Calculations on V_O near the a-HfO2/a-In3GaZn2O8 interface (0.5 Å into the amorphous In3GaZn2O8 from interface 2, total charge 0, reaction: the O vacancy + H2 → 2 H on its cations) with HSE06 (remark: one path at one site in one model; may include a change elsewhere in the stack; not checked against measurements) yield a transition-state energy relative to the isolated neutral site and gas-phase H2 of 1.90 eV and a FS energy referenced to the separated reactants, neutral site and gas-phase H2 of 0.72 eV.
With r2SCAN+rVV10, we obtain for AlN(10-10), with one NH2 on each top Al and one H on each top N, after adsorbing 4.3 HCl per nm² (surface unit cell of 0.93 nm²) a modification-induced vacuum level shift, measured against the potential deep inside the slab of 3.00 eV.
Calculations on Mo(110) with adsorbed MoO2Br with RPBE//rev-vdW-DF2 (remark: the same calculation in rev-vdW-DF2 missed its lab check on binding energies; some starts fell apart, so it may be short-lived) yield a ΔG of adsorption at 200 °C and a pressure of 10 Pa, harmonic adsorbate model of -2.38 eV, a ΔG of adsorption at 300 °C and a pressure of 10 Pa, harmonic adsorbate model of -2.08 eV and a ΔG of adsorption at 400 °C and a pressure of 10 Pa, harmonic adsorbate model of -1.78 eV.
With r2SCAN + a Boltzmann size-effect model, we obtain for hexagonal Li5N3Ni3 [P-62m] (single-crystalline, specularity parameter p = 0, average over crystal orientations) (remark: not checked against measurements; its bulk resistivity comes from a calculation that missed its lab check) a resistivity of a 5 nm wide square wire at 295 K of 497 μΩ cm, a resistivity of a 10 nm wide square wire at 295 K of 261 μΩ cm, a resistivity of a 20 nm wide square wire at 295 K of 144 μΩ cm and a resistivity of a 50 nm wide square wire at 295 K of 74.0 μΩ cm.